Calculated properties

According to a mean-field microkinetic model on r2SCAN+rVV10//rev-vdW-DF2 (worse than guessing on published processes), thermal ALD of Co on Co(0001) from CoCp(CO)2, then HCHO (doses: 10 Pa for 2 s then 100 Pa for 10 s, with 5 s purges) (remark: this model missed its lab check; the model has no sink for the precursor's carbon, so any that stays limits growth; saturation is unsure, as dense layers rebuild the surface; self-limited growth, with solid C favoured) has a net growth per cycle (GPC) of Co at 200 °C of 0.21 atoms/nm².
According to a mean-field microkinetic model on rev-vdW-DF2 (worse than guessing on published processes), the CoSi$_{2}$ film grown by thermal ALD from sequential CoCl$_{2}$ and Si$_{2}$H$_{6}$ exposures, in that order, on Co/Si-terminated CoSi$_{2}$(110) (doses: 10 Pa for 2 s then 100 Pa for 10 s, with 5 s purges) (remark: this model missed its lab check; growth may be false or begin too cold, as the functionals may put it too far downhill; growth from the precursor alone may be false; some by-products' volatility is assumed; unlimited, CVD-like growth from an endless supply of gas, with solid CoCl2 favoured; the amount may depend on the film's assumed reach; growth may be false, as a reactant would probably just condense) has a net growth per cycle (GPC) of Co at 200 °C of 37 atoms/nm² and a net growth per cycle (GPC) of Si at 200 °C of 74 atoms/nm².